Formula, Theory, C–C distance at the transition state (breaking bond) [Å], Magnitude of the imaginary frequency at the transition state in the rigid-slab approximation [1/cm], net Bader charge of the adsorbate at the transition state [e], ΔE_ZPE‡ for the forward reaction [eV]
the reaction CH3C(CH2)CHC(CH2)(CH3)O* → CH3C(CH)CH2* + CH3C(CH2)O* on Ru(10-15), rev-vdW-DF2, 1.96, 378, -0.98, -0.05
CF₃C(O)₂CHC(CF₃)O* dissociation into CHC(CF₃)O* and CF₃C(O)O* on Ir(111), rev-vdW-DF2, 1.98, 390, -1.15, -0.04